DFT results

GaAlIn2Te2Se2 (P1); DFT (LDA) (remark: doubtful: it includes the strain energy of another functional's geometry); energy of mixing ΔE<sub>mix</sub> (reference states: In<sub>2</sub>AlGaSe<sub>4</sub> and In<sub>2</sub>AlGaTe<sub>4</sub>, both in space group Cm) 3.999 meV atom⁻¹
GaAlIn2TeSe3 (Cm); r2SCANh (remark: doubtful: it includes the strain energy of another functional's geometry); energy of mixing ΔE<sub>mix</sub> (reference states: In<sub>2</sub>AlGaSe<sub>4</sub> and In<sub>2</sub>AlGaTe<sub>4</sub>, both in space group Cm) 9.850 meV atom⁻¹